Computed values

Crystal; Symmetry; System; Method; Strain energy per atom [meV per atom]; Average in-plane stress (tensile positive) [GPa]
Al3AsB4N6; R3m; +1.6% biaxial strain parallel to (0001); PET-MAD-S 1.6 (machine-learned potential); 7.260; 7.863